DFT results

Crystal & Case & Theory & Remark & Result \\
\hline
an isolated pair of neutral C and As atoms & lowest electronic state found, relative to the separate atoms & scalar-relativistic Hartree-Fock & not checked against measurements & interaction energy (0.125 Å apart) 9444.3 eV; interaction energy (0.15 Å apart) 6806.0 eV; interaction energy (0.2 Å apart) 3870.5 eV; interaction energy (0.25 Å apart) 2432.6 eV; interaction energy (0.3 Å apart) 1653.4 eV; interaction energy (0.35 Å apart) 1167.0 eV \\
free pair of neutral nitrogen and sodium atoms & lowest electronic state found, relative to the separate atoms & scalar-relativistic PBE0 & not checked against measurements & interaction energy (0.3 Å apart) 844.4 eV; interaction energy (0.35 Å apart) 591.2 eV; interaction energy (0.4 Å apart) 420.0 eV; interaction energy (0.45 Å apart) 302.9 eV; interaction energy (0.5 Å apart) 221.2 eV; interaction energy (0.6 Å apart) 123.2 eV \\
free pair of neutral neon and xenon atoms & lowest electronic state found, relative to the separate atoms & scalar-relativistic ωB97M-V & the same calculation in r2SCAN missed its lab check on noble gases' repulsion below 80 eV & interaction energy (1.1 Å apart) 62.60 eV; interaction energy (1.2 Å apart) 42.33 eV; interaction energy (1.3 Å apart) 29.68 eV; interaction energy (1.4 Å apart) 21.44 eV; interaction energy (1.5 Å apart) 15.77 eV; interaction energy (1.6 Å apart) 11.67 eV \\
free pair of neutral lithium and aluminum atoms & lowest electronic state found, relative to the separate atoms & scalar-relativistic Hartree-Fock & not checked against measurements & interaction energy (2 Å apart) 0.680 eV; interaction energy (2.2 Å apart) 0.040 eV \\
free pair of neutral silicon and gallium atoms & lowest electronic state found, relative to the separate atoms & scalar-relativistic r2SCAN & not checked against measurements & interaction energy (1.8 Å apart) 0.193 eV; interaction energy (2 Å apart) -1.686 eV; interaction energy (2.2 Å apart) -2.467 eV \\
free pair of neutral tantalum and iridium atoms & lowest electronic state found, relative to the separate atoms & scalar-relativistic ωB97M-V & not checked against measurements & interaction energy (0.45 Å apart) 7419.1 eV; interaction energy (0.5 Å apart) 5215.9 eV; interaction energy (0.6 Å apart) 2630.9 eV; interaction energy (0.7 Å apart) 1426.1 eV; interaction energy (0.8 Å apart) 807.4 eV; interaction energy (0.9 Å apart) 468.7 eV \\
an isolated pair of neutral Sc and In atoms & lowest electronic state found, relative to the separate atoms & scalar-relativistic Hartree-Fock & not checked against measurements; the basis may hold a barely bound electron too tightly & interaction energy (0.25 Å apart) 10590.5 eV \\
an isolated pair of neutral Rb and Lu atoms & lowest electronic state found, relative to the separate atoms & scalar-relativistic r2SCAN & not checked against measurements & interaction energy (2.4 Å apart) 1.641 eV; interaction energy (2.6 Å apart) 0.790 eV; interaction energy (2.8 Å apart) 0.302 eV; interaction energy (3 Å apart) 0.031 eV; interaction energy (3.25 Å apart) -0.109 eV \\
free pair of neutral cobalt and lutetium atoms & lowest electronic state found, relative to the separate atoms & scalar-relativistic CCSD(T) & not checked against measurements; less sure, as one determinant describes the pair poorly & interaction energy (0.8 Å apart) 366.6 eV; interaction energy (0.9 Å apart) 207.2 eV; interaction energy (1 Å apart) 120.3 eV; interaction energy (1.1 Å apart) 70.45 eV; interaction energy (1.2 Å apart) 40.81 eV; interaction energy (1.3 Å apart) 22.93 eV \\
an isolated pair of neutral S and Cd atoms & lowest electronic state found, relative to the separate atoms & scalar-relativistic ωB97M-V & not checked against measurements & interaction energy (2 Å apart) -0.537 eV; interaction energy (2.2 Å apart) -1.106 eV \\
free pair of neutral nitrogen and lead atoms & lowest electronic state found, relative to the separate atoms & scalar-relativistic LDA & not checked against measurements; lacks spin-orbit coupling, which matters here & interaction energy (1.4 Å apart) 5.625 eV; interaction energy (1.5 Å apart) 1.273 eV; interaction energy (1.6 Å apart) -1.313 eV; interaction energy (1.8 Å apart) -3.436 eV; interaction energy (2 Å apart) -3.579 eV \\
free pair of neutral iron and indium atoms & lowest electronic state found, relative to the separate atoms & scalar-relativistic PBE0 & not checked against measurements & interaction energy (2.2 Å apart) -0.507 eV; interaction energy (2.4 Å apart) -1.103 eV \\
free pair of neutral molybdenum and xenon atoms & lowest electronic state found, relative to the separate atoms & scalar-relativistic PBE0 & not checked against measurements & interaction energy (0.35 Å apart) 8652.5 eV; interaction energy (0.4 Å apart) 5959.5 eV; interaction energy (0.45 Å apart) 4295.4 eV; interaction energy (0.5 Å apart) 3198.7 eV; interaction energy (0.6 Å apart) 1838.2 eV; interaction energy (0.7 Å apart) 1068.2 eV \\
free pair of neutral helium and lanthanum atoms & lowest electronic state found, relative to the separate atoms & scalar-relativistic ωB97M-V & not checked against measurements & interaction energy (0.8 Å apart) 65.60 eV; interaction energy (0.9 Å apart) 43.08 eV; interaction energy (1 Å apart) 29.23 eV; interaction energy (1.1 Å apart) 20.31 eV; interaction energy (1.2 Å apart) 14.30 eV; interaction energy (1.3 Å apart) 10.08 eV \\
free pair of neutral oxygen and lutetium atoms & lowest electronic state found, relative to the separate atoms & scalar-relativistic CCSD(T) & not checked against measurements & interaction energy (0.2 Å apart) 8985.4 eV; interaction energy (0.25 Å apart) 5472.4 eV; interaction energy (0.3 Å apart) 3552.2 eV; interaction energy (0.35 Å apart) 2373.8 eV; interaction energy (0.4 Å apart) 1627.2 eV; interaction energy (0.45 Å apart) 1147.7 eV \\
free pair of neutral krypton and cesium atoms & lowest electronic state found, relative to the separate atoms & scalar-relativistic PBE0 & not checked against measurements & interaction energy (0.3 Å apart) 11423.4 eV; interaction energy (0.35 Å apart) 7799.1 eV; interaction energy (0.4 Å apart) 5361.0 eV; interaction energy (0.45 Å apart) 3810.0 eV; interaction energy (0.5 Å apart) 2810.7 eV; interaction energy (0.6 Å apart) 1641.1 eV \\